DFT results

Within SevenNet-0 (machine-learned potential), NbTi2ZrN4 (R3m) is found to have a lowest zone-center optical phonon frequency (negative if imaginary) of 105.2 cm⁻¹.